r²SCAN+rVV10 predicts that a substrate-free HfO2 film with a thickness of 6 cation layers, cut parallel to the (010) plane of the polar Pca21 crystal (polar axis: c, biaxial strain: -1.5%, adsorbates: none) (remark: not checked against measurements; it may have no barrier to the lower form; only metastable) has a surface stress fxx (x along the 4.96 Å cell edge, tensile > 0) of 3.86 N/m, a surface stress in the in-plane direction orthogonal to the 4.96 Å edge of the surface cell (positive values tensile) of 4.62 N/m and an abs. shear surface stress (along the 4.96 Å cell axis) of 0.02 N/m.

harmonic transition-state theory on RPBE//rev-vdW-DF2 gives the reaction Mo(C6H6)* → Mo(cyclo[CCHCHCHCHCH])* + H* on Si-terminated Mo5Si3(110) a log10 k_fwd (s⁻¹) at 200 °C of -5.3, a log10 k_fwd (s⁻¹) at 300 °C of -2.2, a log10 k_fwd (s⁻¹) at 400 °C of 0.0 and a log10 of the reverse rate coefficient in s⁻¹ per surface site at 300 °C, for unit coverages of the reacting species of 5.7.

HSE predicts that Y on Al's site next to a vacancy of N in wurtzite AlN [P63mc] (charge +2, spin 1/2, about Cs symmetry, nucleus: N with 4 Al at 1.84 to 1.92 Å, 1.84 Å from the atom with the most spin, mean of 2 alike) has a ¹⁴N isotropic hyperfine coupling constant of 7.87 MHz, an axial part b of the ¹⁴N hyperfine interaction (A∥ = a_iso + 2b) of 2.02 MHz, a ¹⁴N NQCC of 0.47 MHz, a quadrupolar asymmetry parameter ηQ of 0.44, a N↑ − N↓ in the atom's Voronoi cell of 0.039 electrons and a l = 0 projected spin population in the atom's PAW sphere of 0.003 electrons.

r²SCAN predicts that tetragonal (P42/nmc) HfO2 with Be on 3.12% of the cation sites and compensating vacancies on 1.56% of the O sites (clamped to the polar phase's (111) plane at +2% biaxial strain, in its own lowest orientation, one quasi-random Hf31BeO63 cell) (remark: the same calculation in r2SCAN+rVV10 missed its lab check; the tetragonal cell is distorted, and is tetragonal only on average) has a relative energy with respect to the ferroelectric Pca2_1 film of 11.6 meV per formula unit.

HSE gives a defect pair of gallium-site manganese and gallium-site indium (MnGa–InGa) in wurtzite GaN [P6_3mc] (charge +2, spin 1, about C1 symmetry, nucleus: Ga with 4 N at 1.92 to 2.04 Å, 3.24 Å from the atom with the most spin, mean of 2 alike) a ⁶⁹Ga quadrupole coupling constant of 33.1 MHz, a quadrupolar asymmetry parameter ηQ of 0.11, a N↑ − N↓ in the atom's Voronoi cell of 0.008 electrons, a l = 0 projected spin population in the atom's PAW sphere of 0.003 electrons and a Np↑ − Np↓ in the atom's PAW sphere of 0.006 electrons.

HSE gives an O vacancy near the interface of Hf0.5Zr0.5O2/SiO2 on the Si(001) substrate (depth 1.0 Å in a-SiO2 from interface 4, the lower face of Si(001), with 2 Si nearest neighbours) (remark: one site in one model; this method missed its lab check) a Fermi contact coupling of 29Si at the atom carrying the most spin, charge state +1 of -495.3 MHz.

HSE06 at r²SCAN's lattice predicts that C on Si's site next to interstitial H in 3C-SiC [F-43m] (3C polytype, charge 0, C3v symmetry) has a shortest H–C bond length at the defect of 1.093 angstrom and a ⟨d(C–C)⟩ over 3 C neighbors of the defect C of 1.574 angstrom.

PBEsol on rescaled r²SCAN geometries predicts that the W_Mo + O_i defect complex in Mo [Im-3m] (supercell size: 108 sites) (remark: not checked against measurements) has a binding energy of the lowest-energy configuration found (positive = attractive) of 0.005 eV.

LC-ωPBE-D3(BJ)/SMD//B3LYP-D4 with no outer waters predicts that the aqueous conversion of [Mo(C6H6O7)(OH)2(H2O)] (distorted octahedral, triplet, ligand bound by 1 alcohol OH and 2 carboxyl O, protonated at carboxyl O and coordinated alcohol O) to [MoO(C6H6O7)(H2O)3] (octahedral, singlet, ligand bound by 1 alcohol O and 1 carboxyl O, protonated at carboxyl O ×2) (balanced by liquid water; ligand, in any protonation state: citrate) (remark: not checked against measurements) has a standard Gibbs free energy change at 25 °C of 23.7 kJ mol⁻¹.

r²SCAN+rVV10 gives a surface Ge atom (bonded to 3 Ge, and to Al of the adsorbate; 0.3 Å below the adsorbate-free surface's top heavy atom; one of 2 alike) beside the adsorbed product of the step AlMe2* → AlMe* + Me* (earlier: AlMe3 monomer dissociates at its bond to Me) on clean Ge(100)-p(2×2) with buckled dimers (coverage 0.78 × 10¹⁴ cm⁻²) (remark: the product may have lower forms) a minimum bond distance r_min(Ge–Ge) of 2.51 angstrom, a largest bond length d(Ge–Ge) of 2.52 angstrom and a Ge(surface)-Al(adsorbate) bond distance of 2.49 angstrom.

DD-r²SCAN predicts that the phosphorus self-interstitial (P(i)) in zinc-blende InP [F-43m] (spin magnetic moments of 0 and 1 μB in charge states +3 and +2, respectively) (remark: one charge is never the lowest (negative U)) has an offset ΔQ of the potential energy curve minima for charge states +3 and +2 of 5.46 amu^½ Å and a maximum displacement of any atom between the q = +3 and q = +2 geometries of 0.63 angstrom.

r²SCAN+rVV10//rev-vdW-DF2 predicts that Ti(cyclo[CCHCHCHCH]) adsorbed on Al-terminated γ-TiAl(110) precovered with 15.3 Al per nm² (A = 1.37 nm²) (remark: the same calculation in rev-vdW-DF2 missed its lab check on clean surfaces; the surface itself rearranges; the layer rearranges into a higher form than its reference, and a lower one may exist; the slab's lower magnetic state isn't used) has a ΔEf (vs. Ti(s), CH4(g), H2(g)) of 4.62 eV and a weakening of adsorption relative to the clean surface (positive if weaker) of -0.64 eV.

HISS predicts that germanium-site ruthenium (RuGe) in rutile GeO2 (spin magnetic moments of 2 and 1 μB in charge states 0 and -1, respectively) (remark: such values missed their lab check) has a photoluminescence linewidth at 0 K for recombination of a conduction-band electron with the defect in charge state 0 of 0.61 eV and a full width at half maximum of the emission band at 0 K for hole capture at charge -1 of 0.61 eV.

r²SCAN ΔSCF on r²SCAN+rVV10 geometries predicts that a surface O atom (bonded to Si, and to Fe of the adsorbate; 0.3 Å below the adsorbate-free surface's top heavy atom) beside the adsorbed product of the step O-Fe(C5H5)* + HCOOH → O-Fe(O2CH)* + CpH (earlier: FeCp2 binds at O-H and loses Cp as CpH) on α-cristobalite SiO2(101) surface with 4.9 single silanol groups per nm² (coverage 0.61 × 10¹⁴ cm⁻²) (remark: its lab check passed, but had no case like this; the product may have lower forms) has an initial-state O 1s chemical shift referenced to the substrate signal of -1.03 eV.

RPBE//r²SCAN+rVV10 gives initially bare hexagonal La2O3(0001), after adsorbing 5.8 HF per nm² (1.20 nm² cell) (remark: a rebuilt layer, which a real surface needn't reach) a change in vacuum level on surface modification, aligned to the potential in the slab interior of -1.36 eV.

RPBE//rev-vdW-DF2 gives RhF6(ad) → RhF5(ad) + F(ad) on Al/Rh-terminated RhAl(110) precovered with CH3CH(CH2)CH3 at 3.0 × 10¹⁴ cm⁻² (A = 1.01 nm²) (remark: further bonds break past the saddle) a saddle-point energy with respect to the gaseous reactant of -5.62 eV.

HSE predicts that a defect pair of silicon-site germanium and silicon-site boron (GeSi–BSi) in beta-Si3N4 (most stable geometry for each charge state) (remark: the supercell may bias an open shell's anisotropy; not checked against measurements) has a lowest principal elastic dipole moment at charge 0 (positive sign: defect expands the lattice) of -9.0 eV, a P2 (q = 0), elastic dipole tensor eigenvalue with P1 ≤ P2 ≤ P3 (positive for expansion) of -3.2 eV and a P1 in the 0 charge state (elastic dipole principal values ordered P1 ≥ P2 ≥ P3, positive for dilatation of the crystal) of -1.4 eV.

r²SCAN gives a Zn atom (bonded to 4 O; to 5 O without the defect; 3.95 Å from the defect) at an O vacancy (charge +2; the missing O was bonded to 4 Zn; nearest metals Zn at 1.9 Å, Zn at 2.1 Å, Zn at 2.4 Å, Zn at 2.9 Å and Zn at 2.9 Å) in amorphous In-Zn-O with In:Zn = 1:3 (remark: not checked against measurements; a learned potential made the glass; without the cell's charged background, about 0.2 eV higher per unit of positive charge; with the core hole its sign may differ) a Zn 1s binding energy shift in the initial-state approximation, relative to the Zn mean in the pristine film of 0.02 eV and a defect-induced initial-state shift in the Zn 1s binding energy of the same atom of 0.09 eV.

r²SCAN predicts that an O atom (bonded to 4 In; 2.66 Å from the defect) at interstitial H (charge -1; as H on metal; nearest metals In at 1.9 Å, In at 2.1 Å, In at 2.9 Å, In at 3.3 Å and In at 3.4 Å) in am-In2O3 (remark: such values missed their lab check; a learned potential made the glass; usually not the lowest form at this charge) has a nuclear quadrupole coupling constant C_Q of ¹⁷O of 2.00 MHz and a ηQ of 0.56.

HSE06 ΔSCF gives an Al atom (bonded to 1 Ga at 2.39 Å and 3 As at 2.46 to 2.47 Å; bonded to the added Ga; 3.5 Å into the Al0.25Ga0.75As from the interface) at Ga on As's site (charge -2; 5.0 Å into the Al0.25Ga0.75As from the interface) in a stack of pseudomorphic Al0.25Ga0.75As on GaAs(001) (remark: atoms' shifts narrowly missed their lab check; one small model of the interface; the alloy is an ordered stand-in; the frozen core made Al's shifts 12% off in test molecules) an Al 2p CLS vs. the mean BE in the defect-free Al0.25Ga0.75As interior of -1.37 eV.

ωB97M-V/SMD//B3LYP-D4 with 12 explicit outer waters predicts that the ligand-exchange equilibrium [Ta(C2O4)(OH)4]⁻ + C2H2O4 ⇌ [Ta(C2O4)2(OH)2(H2O)]⁻ + H2O in water (ligand, in any protonation state: oxalate) (remark: not checked against measurements, and ωB97M-V/SMD's mean absolute error on binding constants is 2.5 log units) has a log K at 25 °C of 4.8 and a standard Gibbs free energy of reaction at 25 °C of -27.1 kJ mol⁻¹.

HSE06 ΔSCF predicts that an O atom (bonded to 2 Si at 1.60 to 1.62 Å with an angle of 131°; 2.3 Å from the defect's centre; 3.8 Å into the amorphous SiO2 from the interface) at an O vacancy with added 2 F (charge 0; 5.3 Å into the amorphous SiO2 from the interface) in a stack of bilayer model 2 of a-SiO2 on top of a-InGaZnO4 (remark: atoms' shifts narrowly missed their lab check; one small model of the interface; includes this model's interface dipole) has an O 1s BE shift (reference: mean peak position inside the amorphous InGaZnO4, defect absent) of 2.15 eV.

RPBE//r²SCAN+rVV10 gives the ligand transfer F* + BCl3 → Cl* + BFCl2, which hands Cl to a top Sc atom (originally bonded to 5 F; already with 2 Cl in place of as many F) on fivefold-coordinated site on ScF3(100) (cell area 1.62 nm²) (remark: r2SCAN+rVV10 missed its lab check on barriers; a higher saddle may lie on the way; other bonds change too; the saddle covers only a later part of the step; the saddle covers only part of the step) an Ea,rev (from the adsorbed products) of 0.78 eV.

r²SCAN-D4//ωB97X-D3(BJ) predicts that gaseous Fe(CO)4(NMe3) (name: tetracarbonyl(trimethylamine)iron) (remark: not checked against measurements) has an anion VDE (anion is a weakly bound complex of fragments) of 3.18 eV.

RPBE//rev-vdW-DF2 predicts that the reaction SiH3Cl* → SiH2Cl* + H* on Ru/Si-terminated CsCl-type RuSi(110) precovered with 14.4 Si per nm² (0.97 nm² cell) (remark: not checked against measurements; the surface itself rearranges) has a reaction energy at infinite separation of the adsorbed species of -0.37 eV.

HSE06 (relaxed in HSE06) + transition-state theory with r²SCAN prefactors gives an O vacancy in amorphous InGaZnO4 of low density (5.24 g/cm³) (168-atom sample no. 6) (remark: a learned potential made the glass; not checked against measurements; corrected for the glass's own relaxation) an Arrhenius pre-exponential of the diffusivity as log10(D0 in cm²/s), q = +2, T = 100–400 °C of 0.3.

RPBE//r²SCAN+rVV10 predicts that the reaction O-H* + ZrBr4 → O-ZrBr3* + HBr (first ligand exchange) on hydroxylated monoclinic ZrO2(-111), with 4.5 bridging OH per nm² (1.33 nm² cell) (remark: r2SCAN+rVV10 missed its lab check on barriers) has an activation energy from the adsorbed state of 0.69 eV, an apparent activation energy (TS relative to the separated reactants) of -0.04 eV, an Eb,rev from an intermediate state of 0.74 eV and a maximum uphill energy along the full pathway through desorption, from any state to any later one of 0.69 eV.

PBEsol ΔSCF on r²SCAN+rVV10 geometries gives a C atom (in C4H12InN2; bonded to 3 H and N; C-N 1.46 Å; one of 2 alike) of the adsorbed product of the step O-H* + In(NMe2)3 → O-In(NMe2)2* + HNMe2 on hydroxylated wurtzite ZnO(0001), with 5.6 bridging OH per nm² (coverage 0.92 per nm²) (remark: not checked against measurements; the slab has an unscreened polarization field; the product may have lower forms) a core-level C 1s binding-energy shift (relative to C bonded to 3 H and N in gaseous In(NMe2)3) of -2.15 eV.

r²SCAN on HSE06 geometries predicts that La on Al's site next to interstitial O in α-Al2O3 [R-3c] (charge +2, spin 1, about C1 symmetry, nucleus: Al with 5 O at 1.78 to 2.02 Å, 2.26 Å from the atom with the most spin) has an aluminum-27 nuclear quadrupole coupling eQV_zz/h of -8.42 MHz and a N↑ − N↓ in the atom's Voronoi cell of -0.004 electrons.

ωB97M-V//r²SCAN+rVV10 predicts that the etch step SF4(g) → F (on 1 W) + SF3 (on 1 O) (SF4 breaking its S-F bond) on bare monoclinic WO3(001) (1.08 nm² cell) (remark: not checked against measurements) has an adsorption energy before reaction (negative if bound) of -0.94 eV and an energy of the product relative to the separated reactants of -0.21 eV.

DD-RSH-CAM predicts that K on Zn's site in MgZn3Se4 [P-43m] (an ordered alloy) (remark: this charge state isn't settled) has a nearest-neighbour K–Se distance, charge state -1 of 2.90 angstrom and an off-center displacement of K (charge state -1) of 0.32 angstrom.

rev-vdW-DF2 predicts that the surface reaction CH3CH2I* → C2H5* + I* on the (111) face of rhodium at an initial methylcyclopentadienyl (MeCp) coverage of 1.9 nm⁻² (A = 1.57 nm²) (remark: not checked against measurements) has a reaction energy at infinite separation of the adsorbed species of -1.29 eV.